Computed values

| formula | symmetry | case | method | remark | result |
|---|---|---|---|---|---|
| Bi atom at a Σ9 [1$\bar{1}$0] asymmetric tilt boundary with (111)/($\bar{1}$$\bar{1}$5) boundary planes in fcc Cu | - | replacing the most tightly squeezed copper atom, one solute atom for every 1.00 nm² | DFT (r2SCAN) | this method missed its lab check | energy of the segregated solute minus that of the solute on a substitutional site in bulk Cu 0.24 eV |
| homogeneous gas-phase protolytic reaction between MoF$_5$I and HI producing MoF$_4$I$_2$ and HF | - | - | ωB97X-D3(BJ) | - | ΔS$_{rxn}$ at 298 K and 1 bar -9.0 J/(mol K); ΔZPVE from reactants to products 5.0 kJ mol⁻¹ |
| CHCHCC* fragmentation step giving C$_2$H$_2$* + C2* on a CoSi$_2$(110) slab with an Co/Si mixed termination | - | - | optB88-vdW//rev-vdW-DF2 | not checked against measurements | ΔE of reaction with adsorbates at infinite separation 0.16 eV |
| aqueous reaction of H$_2$SO$_5$ with GeH(GeH$_3$)(OH)-GeH$_3$ (a model cluster for germanium) that oxidizes the Ge–Ge bond | - | nonconcerted oxidation, 3 additional explicit H₂O, 1 M preformed etchant complex | ωB97M-V/SMD//B3LYP-D4 | this method missed its lab check | E$_{elec}$(RC) rel. to isolated reactants -47.7 kJ mol⁻¹; ΔE$_{el}$ (separated reactants → INT1 adduct) -38.1 kJ mol⁻¹; electronic energy of the second saddle point (H transfer) relative to the separated-reactant asymptote -29.0 kJ mol⁻¹; electronic energy of the second intermediate (adduct) relative to the isolated reactants -29.7 kJ mol⁻¹; electronic energy change from the isolated reactants to the product complex -445.8 kJ mol⁻¹ |
| hydroxylated monoclinic HfO2(001), with 7.6 bridging OH per nm², then modified (OH replaced by F: 0.9 per nm²) | - | recoil ejection of F from the surface, 9.518 eV F recoil perpendicular to and away from the surface, site 0.60 Å below the outermost atom, 2 F–Hf surface bonds, cell area 1.06 nm², 0 K, one run | r²SCAN molecular dynamics | the fragment may still share charge with the slab where its flight was stopped | normal kinetic energy of the F atom at 48.25 fs 3.32 eV; normal kinetic energy of the F atom at 57.25 fs 3.07 eV |
| Si | Fd$\bar{3}$m | As substituting for Si at an undissociated screw dislocation, Burgers vector 1/2⟨110⟩, line along ⟨110⟩, core structure: glide set, reconstructed with a double period, one defect per 15.4 Å of line | HSE06 on r²SCAN geometries | not checked against measurements | thermodynamically stable defect charge state at the core, midgap Fermi level 1 e; ground-state charge of the defect in bulk material away from the dislocation, E$_F$ at the middle of the band gap 1 e; +1/0 charge-state transition energy at the dislocation core, referenced to the bulk valence band edge 0.76 eV |
| Ti-doped monoclinic HfO$_2$ (P21/c) with 12.5% of cation sites substituted | - | epitaxial constraint: polar phase (001), biaxial strain 0%, orientation of lowest energy for this phase, 1 SQS, Hf$_{28}$Ti$_4$O$_{64}$ | DFT (r2SCAN) | not checked against measurements | relative energy with respect to the ferroelectric Pca2_1 film -55.6 meV per formula unit |
| hexagonal La$_2$O$_3$ | P$\bar{3}$m1 | Hf substituting for La complexed with Hf substituting for La, charge +1, spin 1/2, about C1 symmetry, nucleus: La with 7 O at 2.38 to 3.04 Å, 3.48 Å from the atom with the most spin, mean of 2 alike | hybrid DFT (HSE06) | this charge is never the stable one | integrated spin magnetization in the atom's Voronoi volume 0.107 electrons; integrated s spin density inside the atomic PAW sphere 0.001 electrons; integrated p spin density inside the atomic PAW sphere 0.004 electrons; d-orbital spin population in the atom's PAW sphere 0.042 electrons; f-orbital spin population in the atom's PAW sphere 0.011 electrons |
| clean Mo(110) single-crystal surface | - | ordered monolayer of the thiol C6H6S (R-SH → RS* + ½ H2, R = phenyl) | r²SCAN+rVV10 on rev-vdW-DF2 geometries | not checked against measurements; a small difference, which magnifies errors; at one density or more, a ring has leant over, and binds through its carbons | ΔE per added molecule (3.58 → 4.09 molecules/nm², ΔE < 0 favorable) -2.9 eV; ΔE per added molecule (4.09 → 4.77 molecules/nm², ΔE < 0 favorable) -2.8 eV |
| Bi adatom on W(110) | - | - | transition-state theory on RPBE with r²SCAN+rVV10's prefactor | the same calculation in r2SCAN+rVV10 missed its lab check on barriers | hop frequency per pathway in the easiest direction at 25 °C 5000 s⁻¹; hop frequency per pathway in the easiest direction at 100 °C 250000 s⁻¹; hop frequency per pathway in the easiest direction at 250 °C 2.2e+07 s⁻¹; hop frequency per pathway in the easiest direction at 400 °C 2.6e+08 s⁻¹ |
| the gas-phase ligand exchange IrCl(CO)3 + Al(C2H5)3 → Ir(C2H5)(CO)3 + Al(C2H5)2Cl | - | - | CCSD(T)//ωB97X-D3(BJ) | not checked against measurements | heat of reaction ΔH at 298 K -65.4 kJ mol⁻¹ |
| Te-substituted GaSb (F-43m, Sb-site dopant fraction 6.25%, dopant concentration 1.1×10²¹ cm⁻³) | - | periodic doping, neutral charge state, lattice vectors held at pristine r2SCAN+rVV10 values, SOC off | LAK on r²SCAN geometries | not checked against measurements; the sampled k-points may miss some valleys | E$_F$ relative to the CB edge (undoped host, equal number of excess electrons, jellium countercharge) 0.566 eV |
| hydrogen-terminated InN(000$\bar{1}$) surface | - | reaction In(CH3)3(g) + H* → In(CH3)2* + CH4(g) (exchange with a surface group; the molecule's C atom bonds to the surface group's H atom, and the rest of the molecule stays on the surface) at a surface N atom, H adatoms at 0.75 per surface atom, 1.30 nm² cell | r²SCAN+rVV10 | not checked against measurements; includes a rearrangement after desorption | energy needed to release the adsorbed product into the gas phase -0.27 eV |
| a Si dangling bond (backed by two Si and one O) near the interface of HfSiO4 on Si(001) | - | 0.7 Å into the Si from interface 1, the upper (001) face of Si against HfSiO4, total charge 0, reaction: Si-H → bare Si + H in a nearby bond | HISS + transition-state theory with a kT/h prefactor | one path at one site in one model; the same calculation in HSE06 missed its lab check | common logarithm of the forward rate coefficient in s⁻¹, with zero-point correction, at 125 °C -26.2; common logarithm of the forward rate coefficient in s⁻¹, with zero-point correction, at 400 °C -10.0; log10(k$_{rev}$/s⁻¹) with zero-point energy correction at 125 °C 1.8; log10(k$_{rev}$/s⁻¹) with zero-point energy correction at 400 °C 6.6 |
| cuprite (Cu$_2$O) | - | Cl substituting for O complexed with Zn substituting for Cu, ground-state structure at each charge state q | hybrid DFT (HSE06) | the supercell may bias an open shell's anisotropy; not checked against measurements | Fermi level above E$_V$ at which the stable charge state changes between +1 and 0, for a hydrostatic volume change of -1.5% 0.567 eV; Fermi level above E$_V$ at which the stable charge state changes between +1 and 0, for a hydrostatic volume change of +1.5% 0.861 eV; E$_v$-referenced +1/0 charge-state transition energy at -2% biaxial strain in the (001) plane, most favourable orientation 0.710 eV; E$_v$-referenced +1/0 charge-state transition energy at +2% biaxial strain in the (001) plane, most favourable orientation 0.719 eV; CTL (+1/0) from the valence band edge at -1% strain, [110] uniaxial loading, most favourable orientation 0.663 eV; CTL (+1/0) from the valence band edge at +1% strain, [110] uniaxial loading, most favourable orientation 0.671 eV |
| N vacancy plus H close to the interface between Si$_3$N$_4$ and a polar face of Al$_{0.25}$Ga$_{0.75}$N | - | a-Si$_3$N$_4$/Al$_{0.25}$Ga$_{0.75}$N(000$\bar{1}$) N-face, interface 2, 1.4 Å into the a-Si$_3$N$_4$ | DFT (r2SCAN) | one site in one model; not checked against measurements | binding energy of H relative to a free H atom (positive if bound), charge state +1 before and after binding 0.97 eV; binding energy of H relative to a free H atom (positive if bound), charge state 0 before and after binding 3.64 eV; hydrogen binding energy referenced to the isolated atom in the n-type limit (Fermi energy at the CBM of Al$_{0.25}$Ga$_{0.75}$N, positive if favorable) 2.59 eV |
| α-Ga2O3 | R-3c | interstitial Si, charge +4, no free-carrier scattering, 1e20 defects/cm³, averaged over directions | HSE06 (partly with r²SCAN force constants) + T-matrix and Boltzmann transport | the same calculation in r2SCAN missed its lab check on dopants that give free carriers; the defect's scattering is probably a little low | κ$_{ph}$ at T = 200 K 15.4 W m⁻¹ K⁻¹; κ$_{ph}$ at T = 400 K 8.34 W m⁻¹ K⁻¹; κ$_{ph}$ at T = 600 K 5.93 W m⁻¹ K⁻¹ |
| amorphous In-Ga-Zn oxide (In:Ga:Zn = 5:1:3) | - | In atom (bonded to 6 O; 3.84 Å from the defect) at an O vacancy with one H 3.8 Å away (charge -1; as H on metal; the missing O was bonded to 1 Ga and 2 Zn; the metals nearest to the vacant site are In at 1.6 Å, In at 1.8 Å, Zn at 1.9 Å, Zn at 3.5 Å and In at 3.6 Å) | HSE06 on r²SCAN geometries | such values missed their lab check, which had only other elements; a learned potential made the glass; it may ionize in a larger cell; metals trap two of the electrons, and in HSE06 such forms are almost never as stable as charge +1 | C_Q (e²qQ/h) of ¹¹⁵In -215 MHz |
| amorphous In-Zn oxide (In:Zn = 2:1) | - | O atom (bonded to 4 In; 3.00 Å from the defect) at an O vacancy (charge 0; the missing O was bonded to 3 In and 1 Zn; nearest metals In at 1.2 Å, In at 2.2 Å, In at 2.4 Å, Zn at 2.6 Å and In at 3.6 Å) | DFT (r2SCAN) | not checked against measurements; a learned potential made the glass; it may ionize in a larger cell; with the core hole its sign may differ | O 1s XPS binding energy shift (initial-state approximation) referenced to the mean of all O sites in the defect-free film 0.47 eV; initial-state O 1s core-level binding energy shift relative to the same atom in the defect-free structure 0.20 eV |
| the reaction C2H5* → CH3CH* + H* on Al/Cu-terminated η2-CuAl(001) (axes b < c < a) | - | - | RPBE//rev-vdW-DF2 | - | activation energy from the adsorbed reactant 1.80 eV |
| Al1 Sc1 | Pm$\bar{3}$m | free-standing (111) nanofilm (thickness 0.68 nm), 7 atomic layers thick, Al-terminated top and bottom, current in the [10$\bar{1}$] direction at 300 K, site-projected within atomic spheres | DFT (r2SCAN) | - | proportion of the total ballistic conductance G$_{bal}$ in atomic plane 1 from the top (a plane of aluminum) 5.3 %; proportion of the total ballistic conductance G$_{bal}$ in atomic plane 2 from the top (a plane of scandium) 30.7 %; proportion of the total ballistic conductance G$_{bal}$ in atomic plane 3 from the top (a plane of aluminum) 2.0 %; proportion of the total ballistic conductance G$_{bal}$ in atomic plane 4 from the top (a plane of scandium) 23.8 %; proportion of the total ballistic conductance G$_{bal}$ in atomic plane 5 from the top (a plane of aluminum) 2.0 %; proportion of the total ballistic conductance G$_{bal}$ in atomic plane 6 from the top (a plane of scandium) 30.8 % |
| gaseous Ni(OH)(iPr-amd) | - | name: (N,N'-diisopropylacetamidinato)(hydroxo)nickel | B2GP-PLYP-D3(BJ)//ωB97X-D3(BJ) | not checked against measurements; a ground state's spin is unsure | AIE 7.39 eV |
| the reaction TiCpCl2* → TiCl2* + (Cp)* on Si-terminated TiSi(210) (axes b < c < a) | - | - | rev-vdW-DF2 | this method puts whole depositions too far uphill | ΔE of reaction with adsorbates at infinite separation 0.59 eV |
| Al1 Os1 | Pm$\bar{3}$m | Mo diffusion by exchange with a vacancy, on the Al sublattice, in a pair with one Al vacancy | DFT (r2SCAN) | not checked against measurements; activation energies built on it missed their lab check | migration barrier in all three dimensions 5.22 eV; highest transition-state energy among the impurity hops, referenced to the ground-state impurity–vacancy complex 5.22 eV |